First-principles data

Task: estimate the r2SCAN meta-GGA result for W2MoNiB3 (Cmcm).
Answer: intensity reflection coefficient at 450 nm 53 %, intensity reflection coefficient at 550 nm 55 %, intensity reflection coefficient at 633 nm 58 % and intensity reflection coefficient at 650 nm 58 %

Q: What does r2SCAN meta-GGA give for Ni3Ge2 (Cmcm)?
A: The intensity reflection coefficient at 450 nm is 50 %, the intensity reflection coefficient at 550 nm is 53 %, the intensity reflection coefficient at 633 nm is 55 % and the intensity reflection coefficient at 650 nm is 55 %.

Task: estimate the r²SCAN+rVV10 result for ordered TiTe0.5Se1.5 (Pm).
Answer: intensity reflection coefficient at 450 nm 32 %, intensity reflection coefficient at 550 nm 31 %, intensity reflection coefficient at 633 nm 42 % and intensity reflection coefficient at 650 nm 44 %

Q: What does r2SCAN meta-GGA give for Ta4Nb5Mo (P4/mmm)?
A: The intensity reflection coefficient at 450 nm is 53 %, the intensity reflection coefficient at 550 nm is 51 %, the intensity reflection coefficient at 633 nm is 52 % and the intensity reflection coefficient at 650 nm is 53 %.

Q: What does r2SCAN meta-GGA give for Ba2Ag4SbAs3 (P-4m2)?
A: The intensity reflection coefficient at 450 nm is 40 %, the intensity reflection coefficient at 550 nm is 36 %, the intensity reflection coefficient at 633 nm is 27 % and the intensity reflection coefficient at 650 nm is 25 %.

Task: estimate the r²SCAN+rVV10 result for Sc4SnBiTe2 (P2/m).
Answer: intensity reflection coefficient at 450 nm 38 %, intensity reflection coefficient at 550 nm 40 %, intensity reflection coefficient at 633 nm 42 % and intensity reflection coefficient at 650 nm 42 %

Task: estimate the r2SCAN meta-GGA result for La6PdAu (I4/mmm).
Answer: intensity reflection coefficient at 450 nm 65 %, intensity reflection coefficient at 550 nm 69 %, intensity reflection coefficient at 633 nm 73 % and intensity reflection coefficient at 650 nm 73 %

Q: What does r2SCAN meta-GGA give for LaRhAs (P6_3/mmc)?
A: The intensity reflection coefficient at 450 nm is 46 %, the intensity reflection coefficient at 550 nm is 36 %, the intensity reflection coefficient at 633 nm is 48 % and the intensity reflection coefficient at 650 nm is 49 %.